DFT results

| Formula | Space group | System | Functional | Remark | Result |
|---|---|---|---|---|---|
| CrAu2 | I4/mmm | neutral gold-on-chromium antisite defect, cell size N_atoms = 24 | r2SCAN | - | density of states within about 0.4 eV of the Fermi level 0.475 states/eV per atom; spin polarisation near the Fermi level 13.18 %; net spin moment of the cell 4.042 μB; largest spin moment on one atom 3.825 μB |
| Hf2Rh2Au | P4/mbm | - | PBEsol | - | formation energy -0.72 eV/atom |
| RhAu3Cu4 | C2/m | - | r2SCAN | - | volume 14.0 Å³/atom |
| (100) Zr4CoPt surface | I422 | t_film = 9.7 Å | SOGGA | doubtful: it includes the strain energy of another functional's geometry | surface energy 2.15 J/m2 |
| (100) ordered PbSnS1.5Te0.5 surface | P-1 | t_film = 20.7 Å | LDA | doubtful: it includes the strain energy of another functional's geometry | surface energy 0.51 J/m2 |
| MgPb7Se7S | Cm | - | PET-OMAD-S (machine-learned potential) | - | shear modulus (Hill average) 23.22 GPa; Young's modulus (Hill average) 60.05 GPa; highest zone-centre vibration of the computed cell 198.4 cm⁻¹; energy of mixing from MgPb7Se8 and MgPb7S8 in the C2/m structure 2.801 meV/atom; Poisson's ratio (Hill average) 0.293; longitudinal speed of sound in a polycrystal 3.170 km/s |
| MgMn2Pd5 | I4/mmm | neutral palladium-site vacancy (next to 2 Mg, 4 Mn and 6 Pd), 32-atom cell, chemical potentials of the pure elements | PET-OMat-S (machine-learned potential) | - | formation energy 1.70 eV |
| ordered In0.4Ga0.4Al0.2N | I-4m2 | neutral gallium-on-indium antisite defect, cell size N_atoms = 50 | evGW0@PBEsol | - | computed widest gap near the Fermi level 1.544 eV; computed gap between filled and empty levels 1.544 eV |
| Ti5In | Cmmm | - | PET-MAD-S 1.6 (machine-learned potential) | - | shear modulus (Hill average) 49.85 GPa; Young's modulus (Hill average) 128.0 GPa; Poisson's ratio (Hill average) 0.284; longitudinal speed of sound in a polycrystal 5.489 km/s; transverse speed of sound in a polycrystal 3.014 km/s; elastic Debye temperature 382.7 K |
| Rh2Sn3 | P63/mmc | (11-20) surface, 4.2 Å film | r2SCAN+D3(BJ)-ATM | - | surface energy 1.27 J/m2 |
| tavorite LiFeSO4F | - | - | HISS | - | computed gap between filled and empty levels 5.814 eV; largest spin moment on one atom 3.603 μB |
| (100) Ag2TeI4 surface | I4/m | t_film = 16.0 Å | r2SCAN | - | electron affinity 5.02 eV |
| HfCoPdIn | F-43m | Ni substituting for Pd, 1 in 8 | r2SCAN | doubtful: the average over energy may be far from the value at the Fermi level itself, and can even change the other way | spin polarisation near the Fermi level 3.44 % |
| Ba2AgZn4Al3 | P-4m2 | lead incorporated on the silver sublattice, substitution level 1/4 | SOGGA11 | doubtful: it includes the strain energy of another functional's geometry | substitution energy -0.53 eV |
| InGaNAs | Pmc2_1 | - | PET-OMAD-S (machine-learned potential) | - | elastic Debye temperature 322.1 K |
| NbPdCu4 | F-43m | neutral copper-on-niobium antisite defect, 24-atom cell, chemical potentials of the pure elements | PBEsol | - | formation energy 0.88 eV |
| (110) Ti4VGa5 surface | P4/mmm | t_film = 7.7 Å | PBEsol | - | density of states within about 0.2 eV of the Fermi level 0.946 states/eV per atom |
| EuIn2 | Imma | - | PBEsol | - | formation energy -0.53 eV/atom |
| Fe2PVO7 | - | film with its surfaces parallel to the (010) planes, ~8 Å thick ({11-20} of the parent hexagonal lattice) | HISS | - | computed band gap 2.81 eV |
| TiNbVSn | F-43m | (110) surface, 4.5 Å film | r2SCAN | doubtful | mean distance to the nearest neighbour 2.642 Å; distance between the film's outermost nuclei 3.036 Å; shortest distance between two atoms 2.554 Å |
| SrAlO3 | Pm-3m | - | r2SCAN-L | - | density of states within about 0.4 eV of the Fermi level 0.735 states/eV per atom |
| MgSn3 | I4/mmm | - | BEEF-vdW | - | density of states within about 0.4 eV of the Fermi level 0.501 states/eV per atom |
| Zr7In | Fm-3m | neutral zirconium-on-indium antisite defect, 32-atom cell, In-rich growth conditions | r2SCAN | - | formation energy 1.10 eV |
| (100) ordered Mg0.2Cd0.4Hg0.4S surface | Imm2 | t_film = 6.2 Å | HSE06 | - | computed smallest direct gap 2.005 eV |
| ordered Mg0.25Cd0.75Se0.25Te0.75 | Pm | - | r2SCAN | - | volume 33.1 Å³/atom |
| ordered Sn0.5Ge0.5SSe | Cm | 2D sheet, 1L | rev-vdW-DF2 | doubtful | ionization energy 5.98 eV |
| ordered In0.25Ga0.5Al0.25As | Pmm2 | neutral arsenic-on-indium antisite defect, 32-atom cell, chemical potentials of the pure elements | WC | doubtful: it includes the strain energy of another functional's geometry | formation energy 1.62 eV |
| Ca2RhF8 | C2/m | (001) surface, 8.5 Å film | PBEsol | - | ionization energy 6.08 eV |
| Fe5Si | Cmmm | - | r2SCAN | doubtful: it relaxed to a cell whose proportions differ from the given one's by over 8% | lowest optical phonon at the zone centre (negative if imaginary) 117.9 cm⁻¹ |
| RaCa2Sb2 | P-3m1 | tellurium incorporated on the antimony sublattice, substitution level 1/12 | r2SCAN | - | lattice constant a 5.210 Å; lattice constant c 8.606 Å; mean distance from the doped site to its 4 nearest neighbours 3.213 Å; change in volume per atom -0.354 % |
| LaAlGe | P6_3/mmc | silicon incorporated on the aluminum sublattice, substitution level 1/12 | PET-OMat-S (machine-learned potential) | - | substitution energy 0.21 eV |
| Sc2Ag2Cr3WO16 | P-4m2 | - | HSE06 | - | formation energy -1.81 eV/atom |